Computed values

When PdNiSn2 (space group P-3m1) is calculated with PW91, the theoretical bandgap energy is 0.0 eV.

When ordered Si0.5Ge0.25Sn0.25 (space group P-4m2) (-1.5% biaxial strain in the (001) plane) is calculated with DFT-PBEsol (remark: doubtful: the gap is so narrow that the bands may be crossed or inverted), the theoretical bandgap energy is 0.1 eV.